Calculated properties

NdPt (space group Pnma) | r2SCAN | wavelength of the dip in reflectivity: 660 nm | reflectance R(λ_dip): 41 %
Ba2CuZn6Al (space group R-3m) | r2SCAN | absorption cross section per unit volume of a small sphere in water from 400 to 700 nm: 18 μm²/μm³ | absorption cross section per unit volume of a small sphere in water from 700 to 1350 nm: 4.6 μm²/μm³
YPoBr (space group Pmmn) | r2SCAN + spin-orbit coupling | valence-band spin splitting: 0.00 meV | valence-band spin-splitting strength α_v: 0.00 eV Å | conduction band spin-splitting energy: 0.00 meV | k-linear conduction-band spin-splitting coefficient: 0.00 eV Å
Ba3LuCrS6 (space group R-3c) | r2SCAN+rVV10 | in-plane (ab) hole effective mass: 7.5 mₑ | effective hole mass along the crystallographic c axis: 5.9 mₑ
PdPtCuAl (space group Pmmm) | r2SCAN | G: 84.5 GPa | modulus of elasticity in tension: 222 GPa | ν: 0.31 | crystal density: 11.9 g/cm³ | B: 197 GPa | universal anisotropy index A^U: 0.59
Tl3DyTm2Se6 (space group C2/m) | r2SCAN+rVV10 (remark: 4f levels left out) | energy above the hull (EAH): 0.0 meV/atom | crystal density: 7.87 g/cm³ | formation energy per atom including spin-orbit coupling: -1.567 eV per atom
CuNiAlF6 (space group P-31c) | r2SCAN+U | effective mass of conduction electrons within the a–b plane: 35 mₑ
BaAg2Au9 (space group R-3m) | r2SCAN | mean Bader effective charge Q_B of Ba: 1.41 e | mean Bader effective charge Q_B of Ag: 0.26 e | mean Bader effective charge Q_B of Au: -0.21 e
VRuRhGa (space group P4mm) | r2SCAN | ε_2^inter(0.5 eV): 67 | ε_2^inter(0.75 eV): 29 | ε_2^inter(1 eV): 19 | ε_2^inter(1.25 eV): 23 | ε_2^inter(1.5 eV): 25 | ε_2^inter(2 eV): 27
Ba2MgPd3As4 (space group P-4m2) | r2SCAN | plasma frequency: 3.48 eV | √⟨v_F²⟩: 5.60 ×10⁵ m/s | bulk resistivity × electron mean free path: 23.6 ×10⁻¹⁶ Ω m² | lowest Drude plasma frequency: 2.11 eV | maximum plasma frequency: 4.00 eV | ρλ product along the best axis: 18.1 ×10⁻¹⁶ Ω m²
Ba6N3H2Cl (space group P-3m1) | r2SCAN+rVV10 | energy above the hull (EAH): 14 meV/atom | E_coh: 3.84 eV per atom | crystal density: 5.05 g/cm³
Fe3Pt4Ag (space group P4/mmm) | r2SCAN | silver electric field gradient (V_zz): -1.99 ×10²¹ V/m² | electric field gradient asymmetry η at the silver nucleus: 0.00
YbMgSn (space group P-62m) | r2SCAN | bulk modulus B: 49 GPa
CoIrZnGa (space group F-43m) | r2SCAN | real part of the dielectric function at 633 nm: -11 | ε_2 at 633 nm: 21
Mg3HgS4 (space group P-43m) | HSE06 | calculated minimum direct band gap: 2.98 eV | calculated E_g^SOC: 2.94 eV | calculated smallest same-k valence-to-conduction gap with SOC: 2.94 eV
Ti8Sn2C3N3 (space group P-3m1) | r2SCAN | plasma frequency: 2.98 eV | √⟨v_F²⟩: 3.51 ×10⁵ m/s | bulk resistivity × electron mean free path: 21.6 ×10⁻¹⁶ Ω m² | lowest Drude plasma frequency: 1.90 eV | maximum plasma frequency: 3.39 eV | ρλ product along the best axis: 17.1 ×10⁻¹⁶ Ω m²